Calculated properties

Calculations on an O atom (bonded to 2 Ga and 2 Zn; 3.25 Å from the defect) at an O vacancy holding one H (charge -1; as H on metal; the missing O was bonded to 1 In, 1 Ga and 1 Zn; nearest metals Ga at 1.6 Å, Zn at 1.7 Å, In at 2.5 Å, Zn at 3.2 Å and Ga at 3.2 Å) in amorphous oxide with a metal composition of In:Ga:Zn = 1:2:1 with r²SCAN (remark: such values missed their lab check; a learned potential made the glass; metals trap two of the electrons, and in HSE06 such forms are almost never as stable as charge +1) yield a ¹⁷O QCC (C_Q) of -2.18 MHz and a quadrupole asymmetry parameter η of 0.70.
With r2SCAN on HSE06 geometries, we obtain for the aluminum-tungsten pair (Al_Zr–W_Hf) in ordered Hf0.5Zr0.5O2 (space group Pc) (polar o-phase, layer-ordered Hf/Zr (alternating (001) planes), q = -1, S = 1 state, quasi-C1 symmetry) a net unpaired spin on all aluminum atoms combined of 0.01 electrons, a net unpaired spin on all hafnium atoms combined of 0.03 electrons, a net unpaired spin on all oxygen atoms combined of 0.42 electrons, a net unpaired spin on all tungsten atoms combined of 1.48 electrons and a net unpaired spin on all zirconium atoms combined of 0.06 electrons.
Calculations on Br bound to the Ir vacancy in AlIr (space group Pm-3m) (Br coordinated by 8 Al and 5 Ir) with r2SCAN+rVV10 on rescaled r2SCAN geometries (remark: not checked against measurements; the real crystal is probably full of vacancies, unlike this ideal one; the small cell strains the interstitial, raising its energy) yield a binding energy of interstitial bromine to the vacancy excluding ZPE (positive for attraction) of 5.52 eV and an Eb(Br–vacancy) for interstitial Br (positive = bound, incl. r²SCAN ZPE) of 5.55 eV.
Calculations on iron at an interstitial site (Fe_i) in wurtzite gallium nitride (space group P6_3mc) (μ_tot(q = +3) = 5 μB, μ_tot(q = +2) = 4 μB) with HISS (remark: such values missed their lab check) yield a Franck–Condon energy EFC in final charge state +3, from the ground-state geometry of initial charge state +2 of 0.56 eV, a Huang-Rhys parameter for charge state +3, from the relaxed geometry of charge state +2 of 11, an effective vibrational quantum ħΩ at charge +3 along the generalized coordinate Q between charge states +3 and +2 of 43 meV, a Franck–Condon energy EFC in final charge state +2, from the ground-state geometry of initial charge state +3 of 0.57 eV, a Huang-Rhys parameter for charge state +2, from the relaxed geometry of charge state +3 of 11 and an effective vibrational quantum ħΩ at charge +2 along the generalized coordinate Q between charge states +3 and +2 of 45 meV.
Calculations on a NaCl-type MgO–ZnO superlattice with (110) orientation (alternating 3 and 1 cation planes, zero stress) with LDA (remark: not checked against measurements) yield an energy with respect to 0.75 rock-salt MgO + 0.25 wurtzite ZnO of 44.5 meV per formula unit.
Calculations on gadolinium replacing gallium (Gd_Ga) in corundum-type gallium oxide with HSE (remark: a further charge may be stable) yield a highest thermodynamically stable charge state of 1 e.
Calculations on a Ga atom (bonded to 5 O; 2.80 Å from the defect) at an O vacancy holding two H (charge +2; as one H on metal and a hydroxyl; the missing O was bonded to 1 In, 1 Ga and 1 Zn; nearest metals Ga at 2.0 Å, In at 2.2 Å, Zn at 2.2 Å, Ga at 3.2 Å and Ga at 3.8 Å) in amorphous oxide with a metal composition of In:Ga:Zn = 1:4:1 with r²SCAN (remark: not checked against measurements; a learned potential made the glass; without the cell's charged background, about 0.2 eV higher per unit of positive charge; with the core hole its sign may differ) yield a Ga 1s binding energy shift in the initial-state approximation, relative to the Ga mean in the pristine film of 0.13 eV and an initial-state Ga 1s core-level shift (CLS) from the same atom's binding energy in the pristine structure of 0.30 eV.
Calculations on the reaction ZrCpCl3* + H* → ZrCl3* + CpH* on Al-terminated D023-ZrAl3(110) with harmonic transition-state theory on rev-vdW-DF2 (remark: this method missed its lab check on barriers; only an estimate, as no saddle converged) yield a base-10 logarithm of the per-site forward rate constant in s⁻¹ at 200 °C and unit coverages of -8.1, a base-10 logarithm of the per-site forward rate constant in s⁻¹ at 300 °C and unit coverages of -4.5, a base-10 logarithm of the per-site forward rate constant in s⁻¹ at 400 °C and unit coverages of -2.0 and a log10 of the reverse rate constant in s⁻¹ at 300 °C, per site at unit coverages of 1.9.
With r2SCAN+rVV10, we obtain for a single Ni adatom at a step running parallel to the close-packed rows of Ni(100) (remark: this method missed its lab check on metal adatoms) an adsorption energy of the adatom attached to the step from the lower terrace, free-atom reference (negative = bound) of -4.540 eV.
With G0W0@ωB97X-D3(BJ)//ωB97X-D3(BJ), we obtain for gaseous MnH(CO)2 (name: dicarbonylhydridomanganese) (remark: not checked against measurements; a ground state's spin is unsure) a vertical ionization energy from occupied level 13 (counted from the HOMO, degenerate levels as one) of 19.6 eV and a vertical ionization energy from occupied level 14 (counted from the HOMO, degenerate levels as one) of 35.4 eV.
With r2SCAN on HSE06 geometries, we obtain for tantalum replacing aluminum (Ta_Al) in α-alumina (charge -1, spin 3/2, about C3 symmetry, nucleus: O with 3 Al at 1.79 to 1.92 Å and 1 Ta at 2.11 Å, 2.11 Å from the atom with the most spin, mean of 3 alike) (remark: in a test radical the isotropic part was over 25% off the all-electron value) an isotropic ¹⁷O hyperfine constant A_iso of -3.26 MHz and a ¹⁷O anisotropic HFCC A_aniso (A∥ = A_iso + 2A_aniso) of 1.90 MHz.
With r2SCAN ΔSCF on r2SCAN+rVV10 geometries, we obtain for a C atom (bonded to H and 2 C, and to Rh of the surface; one of 5 alike) of intact adsorbed aniline on pristine rhodium (111) substrate (adsorbate coverage of 1.01 per nm²) (remark: not checked against measurements) a core-level C 1s binding-energy shift (relative to C bonded to H and 2 C in gaseous aniline, a mean over 5 such atoms, after adding the adsorbate-free surface's work function) of -0.44 eV, an initial-state part of the C 1s shift (relative to C bonded to H and 2 C in gaseous aniline, a mean over 5 such atoms, after adding the adsorbate-free surface's work function) of 2.29 eV and a final-state (screening) part of the C 1s shift (relative to C bonded to H and 2 C in gaseous aniline, a mean over 5 such atoms, after adding the adsorbate-free surface's work function) of -2.73 eV.
Calculations on InAs (F-43m) with Pb on 6.25% of the In sites (1.1×10²¹ cm⁻³) (periodic array of neutral dopants, at the undoped r2SCAN+rVV10 lattice) with r²SCAN (remark: not checked against measurements) yield a ⟨Δa/a⟩ expected on full cell relaxation of 0.490 %, a lattice strain Δa/a0 normalised by the number of dopant atoms per unit volume of 4.41 Å3 and a calculated strain-induced band-gap shift (dopant lattice strain only) of -0.081 eV.
With DD-PBE0, we obtain for N on O's site in amorphous Ga-Zn oxide (Ga:Zn = 2:1) (at an O site originally bonded to Ga at 1.82 Å, Ga at 1.95 Å, Zn at 1.98 Å) (remark: a learned potential made the glass; not checked against measurements, and a related check on crystals missed; one site in one model) an energy change on filling the oxygen vacancy from ½N2 (charge 0 before and -1 after, Fermi level at the conduction band edge, negative if favourable) of -0.87 eV and an energy change on filling the oxygen vacancy from ½N2 (charge +2 before and -1 after, Fermi level at the conduction band edge, negative if favourable) of -2.74 eV.
Calculations on a hydroxyl's H at interstitial H (charge -1; with two electrons trapped on metals) in amorphous In-Ga-Zn oxide (In:Ga:Zn = 5:1:6) with r²SCAN (remark: such values missed their lab check, which had only other elements; a learned potential made the glass; most sites may ionize in a larger cell; some sites aren't minima in HSE06; most sites include a lasting rearrangement of the glass; most sites are probably less stable than at charge +1) yield an absolute ²H quadrupole coupling constant C_Q, averaged over 31 sites of 0.246 MHz, a ²H C_Q magnitude (min. of 31 sites) of 0.153 MHz, a ²H quadrupole coupling e²qQ/h (C_Q), largest magnitude among 31 sites of 0.296 MHz, a 1σ dispersion in the magnitude of C_Q (e²qQ/h) for ²H over 31 sites of 0.041 MHz, a mean abs(C_Q) for ²H over the 6 sites whose O is coordinated to 2 In + 1 Zn of 0.236 MHz and a size of the quadrupole coupling C_Q of ²H (mean over the 4 sites where its O is bonded to 1 In, 1 Ga and 1 Zn) of 0.259 MHz.
With HSE, we obtain for an O atom (bonded to 1 Si at 1.65 Å, 1 Hf at 2.12 Å and 1 Zr at 2.43 Å; 4.7 Å from the defect's centre; 0.8 Å into the amorphous SiO2 from the SiO2/Hf0.5Zr0.5O2 interface nearest the channel's lower face) at interstitial H (charge +1; 1.2 Å into the amorphous SiO2 from the SiO2/Hf0.5Zr0.5O2 interface nearest the channel's lower face) in a stack of Hf0.5Zr0.5O2/SiO2 bilayer on (001) silicon (remark: one small model of the interface) an IAO atomic charge of oxygen in the electronic ground state of -0.88 e.
Calculations on SiCl2(CH3)2 + HCl → SiCl3CH3 + CH4 (gas-phase protonolysis) with ωB97X-D3(BJ) yield a Si–C interatomic distance for the bond that reacts in the first reactant of 1.85 Å, a Si–C Mayer bond order in the first reactant (reacting bond) of 1.16, a Hirshfeld partial charge on the Si atom of the first reactant of 0.38 e, a length of the reacting H–Cl bond in the second reactant of 1.28 Å and a Mayer bond order of the second reactant's reacting hydrogen–chlorine bond of 0.99.
Calculations on the reaction Si-O + H2 → Si-H + H-O of one molecule with one Si-O bond in normal-density SiO2 continuous random network generated by bond switching (averaged over 3 representative bonds) with PBE0-D3(BJ) on r2SCAN+rVV10 geometries (remark: barely checked against measurements; the glass is a bond-switching model; probably about 0.2 eV too low, to judge by coupled cluster on molecules) yield a transition state energy ETS (referenced to the free gas and pristine glass) of 2.63 eV and a reaction barrier measured from the molecule's most stable state beside the bond of 2.67 eV.
Calculations on the reaction In-O + H2 → In-H + H-O of one molecule with one In-O bond in InGaZnO4 (amorphous) (site: one bond selected for low TS energy, length: 2.2 Å, attacked In neighbours: 5 O, leaving O neighbours: 2 Zn + 2 In, angles to the bond at O: 103°, 104°, 105°) with PBE0-D3(BJ) on r2SCAN+rVV10 geometries (remark: barely checked against measurements; a learned potential made the glass; other bonds change too; probably about 0.2 eV too low, to judge by coupled cluster on molecules; the search is unsure in glasses with a metal; reducing the cations instead may be far more favourable; includes a lasting rearrangement of the glass) yield a transition state energy ETS (referenced to the free gas and pristine glass) of 0.99 eV.
Calculations on the titanium-oxygen pair (Ti_Hf–O_i) in ferroelectric orthorhombic hafnium oxide (charge -1, spin 1/2, about C1 symmetry, nucleus: Hf with 8 O at 2.08 to 2.46 Å, 2.09 Å from the atom with the most spin) with DD-PBE0 on HSE06 geometries (remark: this charge is never the stable one; the electron may be partly the host's own; the isotropic part lacks core polarization) yield a ¹⁷⁷Hf isotropic hyperfine parameter a_iso of -22.9 MHz and a ¹⁷⁷Hf anisotropic hyperfine parameter b (A∥ = a + 2b) of 0.83 MHz.
Calculations on P-substituted InSb (F-43m, 3.12% P occupancy on the Sb site, 4.5×10²⁰ cm⁻³) (periodic impurity array (q = 0), undoped r2SCAN+rVV10 latt. params., w/o SOC) with LAK on r2SCAN geometries (remark: not checked against measurements) yield an electron–dopant coupling strength (RMS matrix element × cell volume, Δk = 0.83 Å⁻¹, 0.74 eV from the CB edge) of 130 eV Å³.
Calculations on gaseous CH2CNCCH with PBE0-D3(BJ) yield an electric dipole moment of 1.26 D, an ε_HOMO of -6.96 eV, a calculated energy gap between the HOMO and LUMO of 5.58 eV, a vibrational zero-point energy of 140.1 kJ mol⁻¹ and a S° at 298 K of 298 J/(mol K).
With DD-RSH-CAM, we obtain for I on As's site in CuAu-ordered GaAlAs2 (space group P-4m2) (an ordered alloy) an E(0/+2) - E_VBM of 1.51 eV and an E_CBM - E(0/+2) of 0.50 eV.
With harmonic transition-state theory on optB88-vdW//rev-vdW-DF2, we obtain for the breakup of surface-bound Ir(CH2CHCH2)(CO)3 into adsorbed Ir(CH2CHCH2)(CO)2 and CO fragments on the (111) face of iridium already carrying 3.1 CH2CHCH2 per square nanometer (slab area 1.61 × 10⁻¹⁴ cm² per cell) (remark: the same calculation in rev-vdW-DF2 missed its lab check on clean surfaces' barriers; a bond is so stretched that an adsorbate may be little more than its pieces; a ligand is bound by another atom than usual; may be too fast, as any rise to the separated fragments isn't counted) a log10 of the forward rate constant in s⁻¹ at 200 °C of 11.7, a log10 of the forward rate constant in s⁻¹ at 300 °C of 12.0 and a log10 of the forward rate constant in s⁻¹ at 400 °C of 12.1.